Within OFR2, Sb substituting for Sn (next to 1 Si and 3 Sn) in Si7Ge3Sn4 [P1] (1 in 8) is found to have a calculated energy gap between occupied and unoccupied states of 0.000 eV. A lead-on-silicon substitution in wurtzite-stannite Cu₂ZnSiSe₄ (1/4 substitution) was studied in PBEsol, where its substitution energy E_sub equals 1.12 eV. Within PBEsol, neutral antisite iridium on the magnesium sublattice in Mg₃Y₃IrAgCu [P3] (relative to the pure elements, supercell of 27 atoms) is found to have an energy of formation of -0.19 eV. Within PBEsol, BaSr₂CaMg₄Co₄Ga₈ [I4/mmm] is found to have a volume of 20.2 Å³/atom.